DFT results

Compound & Space group & Functional & Remark & Energy of mixing from Ba2IrCu and Ba2IrAu in the R3m structure [meV/atom] \\
\hline
Au1 Ba8 Cu3 Ir4 & R3m, #160 & LDA & doubtful: it includes the strain energy of another functional's geometry & 0.132 \\